{"compound": "cubic PtSc2Li", "space_group": "Fm-3m", "system": "(110) surface plane, t_film = 9.2 Å", "method": "LDA", "remark": "doubtful: it includes the strain energy of another functional's geometry", "specific surface energy [J m-2]": 1.42}
{"compound": "PtPdGe2", "space_group": "Pmn21", "system": "(010) surface, 11.4 Å film", "method": "LDA", "remark": "doubtful: it includes the strain energy of another functional's geometry", "specific surface energy [J m-2]": 1.70}
{"compound": "orthorhombic VHfN2", "space_group": "Pmmn", "system": "(001) surface plane, t_film = 15.3 Å", "method": "PET-OMat-S (machine-learned potential)", "specific surface energy [J m-2]": 1.75}
{"compound": "orthorhombic MnNbP", "space_group": "Pnma", "system": "(010) surface plane, t_film = 7.2 Å", "method": "PBE", "specific surface energy [J m-2]": 2.44}
{"compound": "trigonal GeSi2C2Sn", "space_group": "P3m1", "system": "(11-20) surface plane, t_film = 5.2 Å", "method": "r2SCAN", "specific surface energy [J m-2]": 1.04}
{"compound": "rhombohedral In2Ga3Sb5", "space_group": "R3m", "system": "(11-20) surface plane, t_film = 6.7 Å", "method": "LDA", "remark": "doubtful: it includes the strain energy of another functional's geometry", "specific surface energy [J m-2]": 0.61}
{"compound": "orthorhombic Au3K2", "space_group": "Immm", "system": "(100) surface plane, t_film = 7.3 Å", "method": "PBEsol", "specific surface energy [J m-2]": 0.50}
{"compound": "zinc-blende InSb", "space_group": "F-43m", "system": "(110) surface, 9.2 Å film", "method": "PBEsol", "specific surface energy [J m-2]": 0.44}